| Crystal | Symmetry | measured | Theory | Rigidity modulus [GPa] | E [GPa] | Poisson ratio | Crystallographic density Dx [g/cm3] | Inverse volume compressibility [GPa] | Universal anisotropy index (5G_V/GR + KV/KR − 6) |
|---|---|---|---|---|---|---|---|---|---|
| VWCrMn | No. 216 | - | r²SCAN | 131 | 321 | 0.23 | 11 | 195 | 0.28 |
| C5H12Br3Cu2N | No. 2 | - | r²SCAN+rVV10 | 6.4 | 16.8 | 0.32 | 2.93 | 14.9 | 0.98 |
| CsMgBr3 | P63/mmc | - | r²SCAN+rVV10 | 8.2 | 21.4 | 0.30 | 4.14 | 18.2 | 3.2 |
| Sr2Ni3GaGe4 | P-4m2 | - | r²SCAN | 43.6 | 112 | 0.29 | 6.62 | 89.5 | 0.20 |
| Hf8C4ON3 | No. 166 | - | r²SCAN | 183 | 443 | 0.21 | 13.2 | 254 | 0.03 |
| La5GeTe4 | I4/m | - | r²SCAN+rVV10 | 31.0 | 79.3 | 0.28 | 6.39 | 59.6 | 2.5 |
| KLa2CuS4 | No. 63 | - | r²SCAN+rVV10 | 26.1 | 66.8 | 0.28 | 4.14 | 50.5 | 0.41 |
| Y2Co(SO4)2(TeO3)2 | No. 2 | - | r²SCAN+U | 29.4 | 73.5 | 0.25 | 4.52 | 42.9 | 1.8 |
| Sc2SbSe | No. 62 | - | r²SCAN | 47.2 | 117 | 0.24 | 5.16 | 75.9 | 0.25 |
| LaPtCrO6 | No. 163 | - | r²SCAN | 46.8 | 127 | 0.36 | 6.86 | 144 | 1.2 |
| WSi | No. 198 | - | r²SCAN | 143 | 359 | 0.26 | 12.3 | 249 | 0.00 |
| linarite (PbCu(SO4)(OH)2) | - | density 5.3 g/cm³ (linarite, specific gravity) | r²SCAN+rVV10 | 20.5 | 54.5 | 0.33 | 5.44 | 51.3 | 1.5 |
| YPdCuSn | No. 216 | - | r²SCAN | 28.1 | 77.5 | 0.38 | 8.40 | 108 | 0.56 |
| Mg2PdAu | No. 123 | - | r²SCAN | 34.3 | 92.2 | 0.34 | 8.81 | 98.2 | 2.8 |
| Co3Se4O10Cl2 | No. 12 | - | r²SCAN+U | 24.3 | 61.5 | 0.26 | 4.21 | 40.6 | 0.66 |
| YCoAl | No. 62 | - | r²SCAN | 45.6 | 115 | 0.27 | 5.39 | 82.4 | 0.51 |
| SrAg2Au4 | I4/mmm | - | r²SCAN | 24.7 | 68.0 | 0.38 | 12.7 | 93.8 | 0.72 |
| Ca2Ir4Ge3As | No. 115 | - | r²SCAN | 42.2 | 116 | 0.37 | 10.5 | 149 | 0.11 |
| Cs3La(N3)6 | No. 2 | - | r²SCAN | 7.8 | 20.9 | 0.34 | 3.29 | 21.9 | 0.96 |
| MnCoGa2 | No. 123 | - | r²SCAN | 77.3 | 193 | 0.25 | 8.05 | 128 | 0.30 |
| Zr4RhIr | No. 97 | - | r²SCAN | 23.4 | 66.2 | 0.42 | 9.06 | 129 | 4.2 |
| Zn2Co3O8 | No. 2 | - | r²SCAN+U | 49.6 | 135 | 0.36 | 5.68 | 164 | 5.8 |
| Ba3Pd2Bi4 | C2/m | - | r²SCAN+rVV10 | 18.6 | 48.9 | 0.31 | 8.06 | 40.7 | 1.3 |
| SrHfIr2Al | No. 119 | - | r²SCAN | 40.8 | 110 | 0.35 | 10.8 | 123 | 0.30 |
| Hf4Al3C6 | P63/mmc | - | r²SCAN | 178 | 419 | 0.18 | 9.25 | 216 | 0.03 |
| TaBe12 | No. 139 | Young's modulus 310 GPa (266 K), density 4.1 g/cm³ | r²SCAN | 152 | 335 | 0.10 | 4.29 | 140 | 0.23 |
| Cr2GeVS6 | No. 146 | - | r²SCAN | 56.1 | 141 | 0.25 | 3.99 | 95.2 | 0.28 |
| Ag4Sb | No. 87 | - | r²SCAN | 18.2 | 51.1 | 0.40 | 9.67 | 87.5 | 1.0 |
| PdTeSe | No. 31 | - | r²SCAN | 15.2 | 42.8 | 0.41 | 7.42 | 73.0 | 1.8 |
| SrAgAuZn | No. 160 | - | r²SCAN | 22.1 | 58.3 | 0.32 | 8.00 | 50.5 | 0.66 |
| Pb(OH)I | No. 62 | density 6.827 g/cm³ (iodolaurionite, single crystal, 288 K, specific gravity) | r²SCAN | 11.2 | 29.2 | 0.30 | 6.59 | 24.5 | 0.19 |
| SrRu2C2 | No. 70 | - | r²SCAN | 72.5 | 193 | 0.33 | 7.42 | 194 | 0.48 |